Simulation summary

3R-WSe2 by LDA (VWN) → calculated bandgap energy 0.98 eV; vs experiment: WSe2 (2H): band gap 1.2 eV (bulk)
Ga4As2PSb (I-4, no. 82) by MS1 → atomic volume 23.7 Å3/atom
Pb2CdSe2Te (Cm, no. 8) by LDA → atomic volume 26.9 Å3/atom
Mg2BN2I (C2/c, no. 15) by WC → atomic volume 16.4 Å3/atom
In3Al3PSb5 (P3m1, no. 156) by PBEsol → formation enthalpy -0.09 eV per atom
Li2BiSbS4 (P2/m, no. 10) by r2SCAN+D3(BJ) (remark: doubtful) → average electron effective mass 0.30 m_0
Zn2SnS4 (I-4, no. 82) by SevenNet-l3i5+D3(BJ) (machine-learned potential) → Voigt–Reuss–Hill shear modulus 22.45 GPa, VRH Young's modulus 57.82 GPa, c11 60.98 GPa, c12 40.68 GPa, c13 35.96 GPa, c33 61.65 GPa
Cd3Pt6CoNi2 (C2/m, no. 12) by LDA (remark: doubtful: it includes the strain energy of another functional's geometry) → formation enthalpy -0.07 eV per atom
LiMgGaO3 (Imm2, no. 44) by LDA → average electron effective mass 0.34 m_0
HgGaAlS3Se (P1, no. 1), -2% biaxial strain parallel to (010) by r²SCAN → atomic volume 23.1 Å3/atom
Sr2In2O5 (C2/m, no. 12) by PBEsol (remark: doubtful) → m_h* (harmonic average over directions) 1.569 m_0
TlAu2Sb (Pm, no. 6) by rMS-RPBEl (remark: doubtful) → avg. Fermi velocity v_F 8.805 10⁵ m/s
LN-type ZnTiO3, uniaxial strain ∥ [0001]: -3% by r²SCAN (remark: without LO-TO splitting) → ω_max(Γ) 789 cm^-1
SrPbSn2O6 (R3, no. 146) by r2SCAN+rVV10 → atomic volume 14.9 Å3/atom
Sc2PBi (P63/mmc), +1.5% biaxial strain in the (11-20) plane, other dimensions held by OFR2 → N(E) within ~0.2 eV of E_F 0.497 states/eV per atom, strain-induced change in total energy 5.679 meV/atom, direction-averaged in-plane stress σ_ip (positive for tension) 2.711 GPa
Au4SnSb (P4mm, no. 99) by r²SCAN (remark: doubtful: it relaxed to a cell whose proportions differ from the given one's by over 8%) → incompressibility 98 GPa
LaMnAs (P4/nmm) by r2SCAN+D3(BJ) → magnetization M 1.04 μ_B/atom
GeSi2 (P3m1, no. 156), uniaxial strain ∥ [0001]: +2.4% by HSE06 → calculated min. direct gap 2.060 eV
Zr6WPt (I4/mmm, no. 139), at p = 3 GPa by PET-OMAD-S (machine-learned potential) → atomic volume 19.5 Å3/atom
Hf2Au3Li (P4mm, no. 99) by PBEsol (remark: without LO-TO splitting) → ω_max(Γ) 438 cm^-1
Na2SnH6 (Fm-3m, no. 225) by HSE06 → calculated bandgap energy 1.44 eV
LuInC3N6 (R3c, no. 161) by PET-MAD-S 1.6 (machine-learned potential) → atomic volume 14.7 Å3/atom
Pb4GeSn3 (Cmm2, no. 35), uniaxial ε_[001] = +3.6%, ε_⊥ = 0 by PBEsol → min. optical phonon freq. at Γ (imag. as negative) 11.96 cm^-1
MgTe (R-3m, no. 166), uniaxial strain ∥ [11-20]: -1% by r2SCAN+D3(BJ) → strain-induced change in total energy 0.375 meV/atom, uniaxial stress (tension positive) -0.373 GPa